DFT results

As3 In5 S3 (Pmm2, #25)
functional: r²SCAN
photon energy at which the absorption coefficient reaches 10 μm⁻¹: 2.313 eV
reflectance at 589 nm: 28.12 %
real part of the complex refractive index at 589 nm: 3.220
optical extinction coefficient at a wavelength of 589 nm: 0.335
real part of the complex refractive index at 193 nm: 1.656
optical extinction coefficient at a wavelength of 193 nm: 2.087

Cu3 Hf8 Ni1 (P4/mmm, #123)
functional: PET-OMat-S (machine-learned potential)
shear modulus (VRH average): 50.75 GPa
isotropic Young's modulus in the Voigt–Reuss–Hill (VRH) scheme: 133.5 GPa
second-order elastic constant C$_{11}$: 189.9 GPa
second-order elastic constant C$_{12}$: 71.59 GPa
second-order elastic constant C$_{13}$: 98.48 GPa
second-order elastic constant C$_{33}$: 164.8 GPa

Sc4 Sn1 Te7 (P-3m1, #164)
functional: vdW-DF2
electron band mass: 1.04 m_e

Cr1 Rh2 Sn1 (Fm-3m, #225)
functional: GGA-PBEsol
N(E) within ~0.2 eV of E$_F$: 0.732 states/eV per atom
mean magnitude of the group velocity on the Fermi surface: 2.350 10⁵ m/s
spin polarisation near the Fermi level: 62.62 %
highest spin magnetic moment among all atomic sites: 3.057 Bohr magnetons